HSE predicts that Zn substituting for Ir in Cu3Au-type NbIr3 (1 out of 24) has a DOS within ~0.4 eV of E_F of 0.282 states/eV per atom.